First-principles data

PET-OMAD-S (machine-learned potential) gives ZrGeSi4N8 [F-43m, no. 216] a VRH shear modulus G of 117.9 GPa, a Hill-averaged Young's modulus of 307.4 GPa, a maximum zone-centre vibrational frequency of the computational cell of 1021 cm-1, a mixing enthalpy with respect to Fd-3m GeSi2N4 and Fd-3m ZrSi2N4 of 21.95 meV/atom, a Voigt-Reuss-Hill Poisson ratio ν_VRH of 0.304 and a polycrystalline longitudinal elastic wave velocity v_l of 9.271 km s⁻¹. PET-OMAD-S (machine-learned potential) predicts that AlGaInN3 [P3m1, no. 156] has a VRH shear modulus G of 78.27 GPa, a Hill-averaged Young's modulus of 202.4 GPa, a second-order elastic constant C11 of 270.1 GPa, a second-order elastic constant C12 of 112.3 GPa, a second-order elastic constant C13 of 92.30 GPa and a second-order elastic constant C33 of 333.9 GPa. SevenNet-l3i5+D3(BJ) (machine-learned potential) gives In2GaSe2S [Cm] a VRH shear modulus G of 11.35 GPa and a Hill-averaged Young's modulus of 30.20 GPa. MACE-MPA-0 (machine-learned potential) predicts that Al2GaInO6 [Cm, no. 8] has a VRH shear modulus G of 69.61 GPa, a Hill-averaged Young's modulus of 181.2 GPa, a maximum zone-centre vibrational frequency of the computational cell of 769.4 cm-1, a mixing enthalpy with respect to C2/m GaAlO3 and C2/m InAlO3 of 21.44 meV/atom, a Voigt-Reuss-Hill Poisson ratio ν_VRH of 0.301 and a polycrystalline longitudinal elastic wave velocity v_l of 7.054 km s⁻¹. SevenNet-l3i5 (machine-learned potential) gives NbTaHf2C4 [C2/m, no. 12] a VRH shear modulus G of 167.2 GPa, a Hill-averaged Young's modulus of 417.5 GPa and a Voigt-Reuss-Hill Poisson ratio ν_VRH of 0.249. MACE-MPA-0 (machine-learned potential) predicts that Ti3GeN4O2 [P1] has a VRH shear modulus G of 28.60 GPa, a Hill-averaged Young's modulus of 73.80 GPa, a maximum zone-centre vibrational frequency of the computational cell of 706.5 cm-1, a mixing enthalpy with respect to Cmc21 Ti2N2O and Cmc21 Ge2N2O of 35.68 meV/atom, a Voigt-Reuss-Hill Poisson ratio ν_VRH of 0.290 and a polycrystalline longitudinal elastic wave velocity v_l of 5.579 km s⁻¹. PET-OMAD-S (machine-learned potential) predicts that SnGeC2 [R3m] has a VRH shear modulus G of 98.77 GPa and a Hill-averaged Young's modulus of 242.3 GPa. MACE-MPA-0 (machine-learned potential) gives SnGeSi18 [Cm] a VRH shear modulus G of 44.61 GPa, a Hill-averaged Young's modulus of 113.5 GPa, a maximum zone-centre vibrational frequency of the computational cell of 421.4 cm-1, a mixing enthalpy with respect to Cm GeSi9 and Cm SnSi9 of -0.777 meV/atom, a Voigt-Reuss-Hill Poisson ratio ν_VRH of 0.272 and a H_V (empirical estimate) of 6.737 GPa. SevenNet-l3i5 (machine-learned potential) predicts that CrMo3N4 [P-3m1, no. 164] has a VRH shear modulus G of 55.08 GPa, a Hill-averaged Young's modulus of 156.9 GPa, a second-order elastic constant C11 of 471.6 GPa, a second-order elastic constant C12 of 281.6 GPa, a second-order elastic constant C13 of 243.7 GPa and a second-order elastic constant C33 of 664.4 GPa. PET-MAD-S 1.6 (machine-learned potential) predicts that AlGaInAs3 [Imm2, no. 44] has a VRH shear modulus G of 34.68 GPa and a Hill-averaged Young's modulus of 87.93 GPa. PET-MAD-S 1.6 (machine-learned potential) predicts that Ti3SeS2 [Cm, no. 8] has a VRH shear modulus G of 76.27 GPa and a Hill-averaged Young's modulus of 188.5 GPa. MEAM (force field) predicts that Cu5Co [P2/m, no. 10] has a VRH shear modulus G of 55.37 GPa, a Hill-averaged Young's modulus of 148.5 GPa, a Voigt-Reuss-Hill Poisson ratio ν_VRH of 0.341, a polycrystalline longitudinal elastic wave velocity v_l of 5.090 km s⁻¹, a transverse wave speed c_T in a polycrystalline solid of 2.500 km s⁻¹ and a Debye temperature from elastic wave velocities of 367.5 K. SevenNet-l3i5 (machine-learned potential) gives InGa5P3Sb3 [Cm] a VRH shear modulus G of 27.71 GPa, a Hill-averaged Young's modulus of 70.56 GPa and a maximum zone-centre vibrational frequency of the computational cell of 335.5 cm-1. PET-OMAD-S (machine-learned potential) gives ordered SrTe0.25Se0.75 [Pm-3m, no. 221] a VRH shear modulus G of 25.85 GPa, a Hill-averaged Young's modulus of 65.21 GPa, a maximum zone-centre vibrational frequency of the computational cell of 169.9 cm-1, a mixing enthalpy with respect to Fm-3m SrTe and Fm-3m SrSe of 30.06 meV/atom, a Voigt-Reuss-Hill Poisson ratio ν_VRH of 0.262 and a polycrystalline longitudinal elastic wave velocity v_l of 4.117 km s⁻¹. SevenNet-0 (machine-learned potential) predicts that PtNi3FeY [P-6m2, no. 187] has a VRH shear modulus G of 51.34 GPa, a Hill-averaged Young's modulus of 138.4 GPa, a second-order elastic constant C11 of 210.3 GPa, a second-order elastic constant C12 of 111.1 GPa, a second-order elastic constant C13 of 116.9 GPa and a second-order elastic constant C33 of 270.4 GPa. GGA-PBEsol gives SnSi2Ge3 [Cm, no. 8] (remark: doubtful) a VRH shear modulus G of 44.36 GPa, a Hill-averaged Young's modulus of 109.3 GPa, a Voigt-Reuss-Hill Poisson ratio ν_VRH of 0.232 and a H_V (empirical estimate) of 6.699 GPa. GGA-PBEsol predicts that BiSb3 [Fm-3m, no. 225] has a VRH shear modulus G of 26.23 GPa, a Hill-averaged Young's modulus of 69.59 GPa, a Voigt-Reuss-Hill Poisson ratio ν_VRH of 0.327, a polycrystalline longitudinal elastic wave velocity v_l of 3.403 km s⁻¹, a transverse wave speed c_T in a polycrystalline solid of 1.727 km s⁻¹ and a Debye temperature from elastic wave velocities of 191.8 K. rigid-ion Morse (force field) gives ordered Mg0.75Zn0.25O [P-43m, no. 215] a VRH shear modulus G of 31.81 GPa, a Hill-averaged Young's modulus of 88.14 GPa and a mixing enthalpy with respect to F-43m ZnO and F-43m MgO of -0.17 meV/atom. PET-OMat-S (machine-learned potential) gives Sn4SeS7 [R3m] a VRH shear modulus G of 25.50 GPa, a Hill-averaged Young's modulus of 62.29 GPa, a maximum zone-centre vibrational frequency of the computational cell of 301.3 cm-1 and a mixing enthalpy with respect to Fd-3m SnS2 and Fd-3m SnSe2 of 3.311 meV/atom. SevenNet-0 (machine-learned potential) predicts that ZrHfS3O [Amm2, no. 38] has a VRH shear modulus G of 40.55 GPa, a Hill-averaged Young's modulus of 106.7 GPa, a maximum zone-centre vibrational frequency of the computational cell of 484.6 cm-1, a Voigt-Reuss-Hill Poisson ratio ν_VRH of 0.316, a polycrystalline longitudinal elastic wave velocity v_l of 5.314 km s⁻¹ and a transverse wave speed c_T in a polycrystalline solid of 2.759 km s⁻¹. SevenNet-l3i5 (machine-learned potential) predicts that ZrCe3O8 [Pm-3m, no. 221] has a VRH shear modulus G of 75.56 GPa, a Hill-averaged Young's modulus of 199.9 GPa, a maximum zone-centre vibrational frequency of the computational cell of 581.9 cm-1, a Voigt-Reuss-Hill Poisson ratio ν_VRH of 0.323, a polycrystalline longitudinal elastic wave velocity v_l of 6.515 km s⁻¹ and a transverse wave speed c_T in a polycrystalline solid of 3.334 km s⁻¹. PET-OMAD-S+D3(BJ) (machine-learned potential) gives WMoS2Te2 [Cm] a VRH shear modulus G of 51.37 GPa, a Hill-averaged Young's modulus of 129.2 GPa and a Voigt-Reuss-Hill Poisson ratio ν_VRH of 0.258. SevenNet-0 (machine-learned potential) gives SnCoSc [Fmmm, no. 69] (remark: doubtful: it relaxed to a cell whose proportions differ from the given one's by over 8%) a VRH shear modulus G of 13.18 GPa and a Hill-averaged Young's modulus of 37.53 GPa. GFN1-xTB (tight binding) predicts that Ga4SnO8 [C2/m] has a VRH shear modulus G of 41.34 GPa, a Hill-averaged Young's modulus of 110.0 GPa and a Voigt-Reuss-Hill Poisson ratio ν_VRH of 0.330.